First-principles data

(1 1 0)-oriented orthorhombic Fe<sub>2</sub>PtNi surface [No. 47], film 8.5 angstroms in thickness | DFT (PBEsol) | density of states within about 0.2 eV of the Fermi energy: 0.857 states/eV per atom | DOS spin polarization near E<sub>F</sub>: -58.05 % | maximum local spin moment: 2.891 Bohr magnetons
(0 1 0)-oriented orthorhombic Ta<sub>3</sub>CN<sub>2</sub> surface [No. 38], film 18.5 angstroms in thickness | DFT (PBE) | surface formation energy: 3.03 J/m2
molybdenum(IV) telluride (MoTe<sub>2</sub>), substitutional Bi impurity at the Mo site (Bi<sub>Mo</sub>) in a sheet, x_Bi = 12.5% | DFT-LDA | work function: 4.89 eV
orthorhombic SbAsS<sub>3</sub> [No. 31] | PBE+D3(BJ) | reciprocal of the direction-averaged inverse hole effective mass: 1.007 m_0
rhombohedral Al<sub>2</sub>NP [No. 166], substitutional Ge impurity at the P site (Ge<sub>P</sub>), on 1 of 7 sublattice sites | optB88-vdW | density of states within about 0.4 eV of the Fermi energy: 0.194 states/eV per atom
(11-20)-oriented rhombohedral CoAuTl<sub>2</sub>Al<sub>2</sub> surface [No. 166], film 8.4 angstroms in thickness | SevenNet-l3i5 (machine-learned potential) | surface formation energy: 0.74 J/m2
rhombohedral manganese selenophosphate (MnPSe<sub>3</sub>) [No. 148] | RPBE (remark: not the ground state) | net magnetic moment μ: 0.92 μB/atom
monoclinic BiSb<sub>3</sub>SeTe<sub>5</sub> [No. 8], neutral Sb monovacancy (V<sub>Sb</sub>) (site 3 of 3), 30-site supercell, all Δμ = 0 relative to the elemental phases | r²SCAN+D3(BJ) | E<sub>form</sub>: 1.76 eV
HfGa2 [I41/amd], (001) surface, 12.6 Å film | vdW-DF-C09 (remark: doubtful: it includes the strain energy of another functional's geometry) | surface formation energy: 1.66 J/m2
trigonal Pb<sub>2</sub>SnSe<sub>3</sub> [No. 164] | DFT (PBEsol) | V/N: 27.6 Å^3/atom
orthorhombic aluminium thiophosphate (AlPS<sub>4</sub>) [No. 16] | PBE+D3(BJ) | calculated maximum bandgap in the neighbourhood of the Fermi energy: 2.507 eV | calculated E<sub>LUMO</sub> − E<sub>HOMO</sub>: 2.507 eV
(0 0 1)-oriented B1 zirconium(IV) carbide surface, film 9.3 angstroms in thickness | rVV10 (remark: doubtful: it includes the strain energy of another functional's geometry) | surface formation energy: 1.82 J/m2 [experiment: ZrC (Fm-3m): mean surface energy = 0.9 J/m²]
Sr2HfTiO6 [I4/m], neutral Sr-on-Ti antisite, 40-atom cell | DFT (PBE) | average outward relaxation of the first-neighbor shell around the defect: 0.234 Å | max. displacement of host atoms: 0.690 Å
Cd2HgSeTe2 [P3m1], neutral Cd-on-Hg antisite, 24-atom cell | HSE06+D3(BJ) | calculated maximum bandgap in the neighbourhood of the Fermi energy: 0.720 eV | calculated E<sub>LUMO</sub> − E<sub>HOMO</sub>: 0.720 eV
trigonal Bi<sub>2</sub>Se [No. 164] | DFT (PBEsol) | unit-cell edge length a: 4.179 Å | c lattice constant: 23.89 Å
(10-10)-oriented trigonal MnNbP<sub>2</sub> surface [No. 164], film 8.6 angstroms in thickness | DFT (PBE) | nearest-neighbor distance averaged over all atoms: 2.387 Å | z<sub>max</sub> − z<sub>min</sub> of the slab's atomic positions: 7.924 Å | shortest nearest-neighbor distance: 2.336 Å
trigonal HgZnS<sub>2</sub> [No. 156], substitutional Al impurity at the Hg site (Al<sub>Hg</sub>) (site 2 of 3), on 1 of 9 sublattice sites | DFT-LDA (remark: doubtful: it includes the strain energy of another functional's geometry) | energy of substitution: -1.21 eV
rhombohedral GST-124 (GeSb<sub>2</sub>Te<sub>4</sub>) [No. 166], (10-11) slab, film 11.0 angstroms in thickness | PW91 (remark: doubtful: it includes the strain energy of another functional's geometry) | surface formation energy: 0.26 J/m2
(1 1 0)-oriented tetragonal Nb<sub>2</sub>WCrN<sub>2</sub> surface [No. 99], film 6.5 angstroms in thickness | PET-OMat-S (machine-learned potential) | surface formation energy: 1.84 J/m2
(0 0 1)-oriented baddeleyite-type hafnium dioxide surface, film 5.3 angstroms in thickness | DFT (PBE) | IP: 7.04 eV
tetragonal lanthanum oxide iodide (LaOI) [No. 129], 2D slab, 2-layer | r²SCAN+rVV10 | electron affinity χ: 2.99 eV
cubic elemental magnesium (Mg) [No. 225], neutral Mg vacancy (V<sub>Mg</sub>), 27-site supercell, all Δμ = 0 relative to the elemental phases | r²SCAN+D3(BJ) (remark: doubtful: it includes the strain energy of another functional's geometry) | E<sub>form</sub>: 1.16 eV [experiment: Mg (hcp, P63/mmc): vacancy formation energy = 0.79 eV]
orthorhombic LiC [No. 71], substitutional N impurity at the C site (N<sub>C</sub>), on 1 of 16 sublattice sites | r2SCAN meta-GGA | unit-cell edge length a: 3.566 Å | lattice parameter b: 4.796 Å | c lattice constant: 5.350 Å | average distance from the dopant site to its nearest neighbor: 1.224 Å | relative change in volume per atom: -1.531 %
(1 1 0)-oriented orthorhombic TiTaSi<sub>4</sub> surface [No. 22], film 6.2 angstroms in thickness | SevenNet-l3i5 (machine-learned potential) | surface formation energy: 2.29 J/m2